Simulation summary

silicon-I, Se–Te defect pair (Se(Si)–Te(Si)), minimum-energy configuration at every charge state by HSE06 → ε(+2/+1) − Ev 0.76 eV, pressure coefficient of the (+2/+1) transition level relative to the valence band maximum -7 meV/GPa, shift per unit pressure of the (+2/+1) trap depth measured from the conduction band edge, EC − ET -11 meV/GPa
monoclinic HfO2 [P21/c], vacancy of Hf next to a vacancy of O, on the O site with 3 Hf neighbours at a mean 2.08 Å, net spin 2 μB at charge +2 and 1 μB at charge +1 by DD-r2SCAN → ε(+2/+1) − Ev 1.10 eV, Ec − ε(+2/+1) 5.48 eV
interstitial Ir in organosilicate glass (SiCOH) where methyl groups number one-third of the Si atoms, averaged over cells with only the lowest-energy site of each counted by PBEsol on r2SCAN geometries (remark: not checked against measurements; the glass is a bond-switching model; inside a band) → ε(+2/+1) − Ev -0.68 eV
α-tin monoxide [P4/nmm, tetragonal], Ti in an interstitial position by DD-RSH-CAM (remark: an unsure finite-size correction; a lower state may be missing; less sure for a partly filled d or f shell; the host's gap may be too wide; this method missed its lab check) → ε(+2/+1) − Ev 0.39 eV
B-niobium pentoxide [C2/c, monoclinic], Ga substitutional on Nb by DD-RSH-CAM → ε(0/−1) − Ev 1.72 eV, Ec − ε(0/−1) 3.09 eV
diamond-cubic germanium [Fd-3m, cubic], substitutional Cu atom by HSE06 (remark: an unsure finite-size correction; spin-orbit coupling matters here, and is left out; may be too deep; less sure for a partly filled d or f shell; this method missed its lab check) → ε(0/−1) − Ev 0.09 eV, Ec − ε(0/−1) 0.67 eV; vs experimental value: Ge (Fd-3m): defect level above the valence band 43.21 meV (for Cu, acceptor, optical ionisation energy), defect level below the conduction band 0.26 eV (for Cu, acceptor)
alpha-alumina [R-3c, rhombohedral], Hf–O defect pair (Hf(Al)–O(i)), minimum-energy configuration at every charge state by r²SCAN (remark: one charge would lose its carrier to a band; not checked against measurements) → ε(+2/+1) − Ev 0.00 eV, pressure coefficient of the (+2/+1) transition level relative to the valence band maximum -4 meV/GPa, shift per unit pressure of the (+2/+1) trap depth measured from the conduction band edge, EC − ET 53 meV/GPa
bixbyite indium oxide, Mg–vacancy defect pair (Mg(In)–V(In)), 6-fold O-coordinated In site (mean distance 2.18 Å) and 6-fold O-coordinated In site (mean distance 2.19 Å), total magnetic moment 2 μB for q = 0 and 1 μB for q = -1 by HISS (remark: this method missed its lab check) → ε(0/−1) − Ev 1.99 eV, Ec − ε(0/−1) 1.56 eV
zinc-blende ZnS, C in an interstitial position by G0W0 from r2SCAN + r2SCAN relaxation energies (remark: a lower state may be missing; an unsure finite-size correction; a charge may not be stable; the host's gap may be too narrow; not converged with the cell's size; not checked against measurements) → ε(+3/+2) − Ev 0.39 eV
zinc-blende indium phosphide, Sn–vacancy defect pair (Sn(In)–V(P)), minimum-energy configuration at every charge state by r²SCAN → ε(+2/0) − Ev 0.50 eV, pressure coefficient of the (+2/0) transition level relative to the valence band maximum -65 meV/GPa, shift per unit pressure of the (+2/0) trap depth measured from the conduction band edge, EC − ET 150 meV/GPa
hexagonal La2O3 [P-3m1], Fe on La's site, net spin 4 μB at charge -1 and 3 μB at charge -2 by r²SCAN (remark: it has rearranged away from the named sites; this method missed its lab check) → ε(−1/−2) − Ev 3.56 eV, Ec − ε(−1/−2) 0.67 eV
IGZO (InGaZnO4) [P2/m, monoclinic], N–H defect pair (N(O)–H(i)), cation-ordered structure, O site coordinated by 2 Ga + 2 Zn, average distance 2.03 Å, total magnetic moment 1 μB for q = +1 and 0 μB for q = 0, metastable configuration for q = +1 by HISS (remark: one charge is never the lowest (negative U); the pair isn't bound at some charges; this method missed its lab check) → ε(+1/0) − Ev 0.95 eV, Ec − ε(+1/0) 3.09 eV
alpha-molybdenum ditelluride, Rh substitutional on Mo by HSE06 (remark: less sure for a partly filled d or f shell) → ε(+1/0) − Ev 0.28 eV, Ec − ε(+1/0) 0.93 eV, ε(0/−1) − Ev 0.71 eV, Ec − ε(0/−1) 0.50 eV
W interstitial in a-GeSe, averaged over cells with only the lowest-energy site of each counted by r²SCAN (remark: not checked against measurements; a learned potential made the glass; inside a band) → ε(+6/+5) − Ev -0.34 eV, ε(+5/+4) − Ev -0.31 eV, ε(+4/+3) − Ev -0.23 eV
ordered Mg0.75Cd0.25Te [P-43m, cubic], Ir substitutional on Cd, atomically ordered alloy by HSE06 (remark: spin-orbit coupling matters here, and is left out; less sure for a partly filled d or f shell; the host's gap may be too narrow) → ε(+1/0) − Ev 0.65 eV, Ec − ε(+1/0) 2.10 eV, ε(0/−1) − Ev 2.05 eV, Ec − ε(0/−1) 0.70 eV
Ga interstitial in a-Y2O3, averaged over cells with only the lowest-energy site of each counted by PBEsol on r2SCAN geometries (remark: not checked against measurements; a learned potential made the glass; a charge between them is left out, as it didn't stay on the guest) → ε(+3/+1) − Ev 2.33 eV
ordered Hf0.5Zr0.5O2 [Pc, monoclinic], Al–Ta defect pair (Al(Zr)–Ta(Hf)), alloy with ordered site occupancies, energetically preferred defect structure taken separately for each charge by HSE06 (remark: its two charges lie on unlike sites or axes; not checked against measurements) → ε(−1/−2) − Ev 5.21 eV, pressure coefficient of the (-1/-2) transition level relative to the valence band maximum 40 meV/GPa, shift per unit pressure of the (-1/-2) trap depth measured from the conduction band edge, EC − ET -29 meV/GPa
cubic boron nitride, Be–Mg defect pair (Be(B)–Mg(B)), minimum-energy configuration at every charge state by r²SCAN (remark: not checked against measurements) → ε(0/−1) − Ev 0.29 eV, pressure coefficient of the (0/-1) transition level relative to the valence band maximum 1 meV/GPa, shift per unit pressure of the (0/-1) trap depth measured from the conduction band edge, EC − ET 2 meV/GPa
4H-silicon carbide, As–Cl defect pair (As(Si)–Cl(C)), at h-C and h-Si lattice sites, total magnetization 0 μB for q = 0 and 1 μB for q = -1 by DD-r2SCAN (remark: depends on the cell's size) → ε(0/−1) − Ev 3.19 eV, Ec − ε(0/−1) 0.31 eV
wurtzite aluminum nitride [P6_3mc, hexagonal], Hf–N defect pair (Hf(Al)–N(i)), minimum-energy configuration at every charge state by r²SCAN (remark: not checked against measurements) → ε(0/−2) − Ev 3.76 eV, pressure coefficient of the (0/-2) transition level relative to the valence band maximum 0 meV/GPa, shift per unit pressure of the (0/-2) trap depth measured from the conduction band edge, EC − ET 42 meV/GPa
amorphous SiBCN with 8% H and one added Sn atom, averaged over cells with only the lowest-energy site of each counted by PBEsol on r2SCAN geometries (remark: not checked against measurements; the glass is a bond-switching model; the guest binds to a flaw of the glass in some cells; a charge between them is left out, as it didn't stay on the guest; inside a band) → ε(+4/+2) − Ev -0.39 eV
cristobalite-like germanium diselenide [I-42d, tetragonal], C substitutional on Se by G0W0 from r2SCAN + r2SCAN+rVV10 relaxation energies (remark: not converged with the cell's size; not checked against measurements) → ε(+1/−1) − Ev 0.92 eV
alpha-germanium selenide [Pnma, orthorhombic], Nb substitutional on Ge by DD-RSH-CAM (remark: less sure for a partly filled d or f shell; a charge may not be stable) → ε(+2/+1) − Ev 0.10 eV, Ec − ε(+2/+1) 1.21 eV, ε(0/−1) − Ev 1.23 eV, Ec − ε(0/−1) 0.07 eV
cubic diamond (carbon), substitutional Co atom, net magnetization 2 μB (q = -1), 3 μB (q = -2) by HSE06 → ε(−1/−2) − Ev 4.51 eV, Ec − ε(−1/−2) 0.79 eV
cubic Sc2O3 [Ia-3], interstitial Ta by HSE06 (remark: a lower state may be missing; spin-orbit coupling matters here, and is left out; less sure for a partly filled d or f shell; a charge may not be stable; the host's gap may be too narrow; this method missed its lab check) → ε(+4/+3) − Ev 3.33 eV, Ec − ε(+4/+3) 2.39 eV, ε(+3/+2) − Ev 3.52 eV, Ec − ε(+3/+2) 2.19 eV
monoclinic gallium oxide, C–H defect pair (C(O)–H(i)), O site, CN = 3 (Ga), d_avg = 1.91 Å, M = 1 μB (q = +2), 0 μB (q = +1), metastable at q = +1 by HSE06 (remark: it has rearranged away from the named sites; one charge is never the lowest (negative U)) → ε(+2/+1) − Ev 1.96 eV, Ec − ε(+2/+1) 2.25 eV
beta-Si3N4 [P63/m], Ta on Si's site by HSE06 (remark: spin-orbit coupling matters here, and is left out; less sure for a partly filled d or f shell; the host's gap may be too narrow; this method missed its lab check) → ε(−1/−3) − Ev 4.87 eV, Ec − ε(−1/−3) 0.90 eV
InAl3P4 [P-43m], W on Al's site, an ordered alloy by DD-RSH-CAM (remark: spin-orbit coupling matters here, and is left out; less sure for a partly filled d or f shell) → ε(+1/0) − Ev 1.50 eV, Ec − ε(+1/0) 1.05 eV, ε(0/−1) − Ev 2.18 eV, Ec − ε(0/−1) 0.37 eV
interstitial O in amorphous In-Ga oxide (In:Ga = 2:1), at a site where it rests at charge 0 as a peroxide ion, with O bonded to Ga at 1.92 Å, In at 2.18 Å, and O bonded to In at 2.15 Å, In at 2.26 Å by HSE06 (remark: a learned potential made the glass; not checked against measurements, and a related check on crystals missed; one site in one model) → ε(0/−2) − Ev 1.64 eV
anatase titanium dioxide, Cr substitutional on Ti, net magnetization 1 μB (q = +3), 2 μB (q = +2) by HSE06 (remark: the same atoms are lower as another defect; the spin is unsure; the host itself traps this carrier about as well) → ε(+3/+2) − Ev 0.62 eV, Ec − ε(+3/+2) 3.05 eV
S on Sb's site in free-standing monolayer antimonene (buckled honeycomb) by rev-vdW-DF2 (remark: such values missed their lab check) → ε(+1/0) − Ev 0.32 eV, Ec − ε(+1/0) 0.90 eV, (+1/0) charge transition level relative to the vacuum level -4.63 eV, ε(0/−1) − Ev 1.07 eV, Ec − ε(0/−1) 0.15 eV, (0/-1) charge transition level relative to the vacuum level -3.88 eV
α-gallium nitride, Mn–vacancy defect pair (Mn(Ga)–V(N)), minimum-energy configuration at every charge state by DD-r2SCAN (remark: not checked against measurements) → ε(+1/0) − Ev 1.01 eV, pressure coefficient of the (+1/0) transition level relative to the valence band maximum 3 meV/GPa, shift per unit pressure of the (+1/0) trap depth measured from the conduction band edge, EC − ET 34 meV/GPa